First-principles data

Nb₂PtAl₃ in No. 194; PBEsol; lowest optical phonon at the zone centre (negative if imaginary) 82.74 cm⁻¹; resistivity from phonons at 300 K (in the basal plane) 32.00 μΩ cm; resistivity from phonons at 300 K (along c) 8.866 μΩ cm; electron-phonon coupling constant λ 0.137; electrons' mean free path at 300 K 16.49 nm
MoP in Pnma; HSE06; density of states within about 0.2 eV of the Fermi level 0.324 states/eV per atom
CoIn in No. 221, in the unit cell of RhIn; r²SCAN+rVV10; net magnetic moment 0.5 μB per atom
C-type lutetium pyrosilicate, (100) in-plane biaxial strain of -1.5%; PBEsol; energy relative to the unstrained cell 3.633 meV/atom; mean in-plane stress, positive in tension -3.106 GPa
MgBeZn₄Se₆ in No. 156; PBEsol; formation energy -0.7 eV per atom
zinc hexafluorozirconate in No. 148, under uniaxial strain of -0.8% in the [0001] direction; PBEsol; mean transverse strain 0.323 %
MgP in No. 189; PET-MAD-S 1.6 (machine-learned potential); volume 19 Å³ per atom
RbAuS₂ in No. 47; PET-OMat-S (machine-learned potential); shear modulus (Hill average) 8.95 GPa; Young's modulus (Hill average) 23.82 GPa; Poisson's ratio (Hill average) 0.331; longitudinal speed of sound in a polycrystal 2.696 km/s; transverse speed of sound in a polycrystal 1.355 km/s; elastic Debye temperature 146.4 K